Computed values

monoclinic Na2MgHf2S6 in #12 by r2SCAN shifted to the HSE06 gap -> RI (long-wavelength limit) 2.37, optical permittivity ε_opt 5.61, index of refraction n for 589 nm light 2.53, long-wavelength birefringence 0.204, refractive-index anisotropy at 589 nm 0.276, Abbe's number 11